Computed values

compound, space group, system, functional, result
Cs2CuF6, Fm-3m, "-3% uniaxial strain along [111], other dimensions held", MACE-MPA-0 (machine-learned potential), "energy relative to the unstrained cell 1.537 meV/atom; uniaxial stress, positive in tension -0.601 GPa"
TaNbSi4, P2, +1.12% shear strain between [001] and [100], MACE-MPA-0 (machine-learned potential), energy relative to the unstrained cell 0.796 meV/atom; shear stress 1.562 GPa
Hf2Ti5IrSi8, Pm, +1.2% (010) biaxial strain, PET-OMat-S (machine-learned potential), "energy relative to the unstrained cell 3.485 meV/atom; mean in-plane stress, positive in tension 2.899 GPa"
CoPdNi2, Pmm2, -2.4% (010) biaxial strain, EAM (force field), "energy relative to the unstrained cell 15.04 meV/atom; mean in-plane stress, positive in tension -8.928 GPa"